* Pb3Sn2S4Se in R3m, +1.6% biaxial strain in the (0001) plane: HISS calculated min. direct gap 0.558 eV
* SnGeSi6 in P3m1, trigonal: DFT-HSE06 (remark: without LO-TO splitting) top zone-centre optical mode 497 cm^-1
* TiCu4Al3 in I4/mmm, tetragonal: AM05 calculated band gap 0.00 eV
* Li2MgZnAs2 in P-4m2, tetragonal: DFT-r2SCAN lowest optical phonon frequency at Γ (imaginary shown as negative) 107.2 cm^-1
* Sn2PbSi in I-42d: DFT (LDA) density of states N(E) averaged over approximately EF ± 0.2 eV 0.095 states/eV per atom
* LaRu2SiAs in I4mm, tetragonal, at p = 2 GPa: DFT-r2SCAN density of states N(E) averaged over approximately EF ± 0.2 eV 0.419 states/eV per atom
* CaPd2Sn in R-3m, rhombohedral, [1-100] axis strained uniaxially by +4.5%: DFT-HSE06 lowest optical phonon frequency at Γ (imaginary shown as negative) 76.79 cm^-1
* KInMo2O8 in P-3m1, trigonal: SevenNet-0 (machine-learned potential) (remark: without LO-TO splitting) top zone-centre optical mode 922 cm^-1
* Sc3AlN4 in Pm-3m, cubic, at p = 5 GPa: DFT-r2SCAN mean atomic volume 10.6 Å³/atom
* Rb2VMnF6 in Fm-3m, cubic: PBEsol+DMFT largest long-lived d-shell local moment in the paramagnetic state 4.922 μB, largest instantaneous d-shell magnetic moment 4.930 μB
* CsTl2BiF6 in R3, rhombohedral: DFT-PBEsol CBM effective mass 1.09 m_0
* Cd6MgS7 in R3m: DFT-r2SCAN bulk modulus B 60 GPa
* NbRuGe in P-6m2, hexagonal: WC mean atomic volume 15.2 Å³/atom
* Sn2Cd4SeTe5 in P3m1, trigonal: DFT-PBEsol mean atomic volume 27.4 Å³/atom
* In4AlAs5 in Imm2: mBJ calculated min. direct gap 0.888 eV
* wurtzite MgSe, [1-100] axis strained uniaxially by +0.75%: DFT-r2SCAN mean atomic volume 26.2 Å³/atom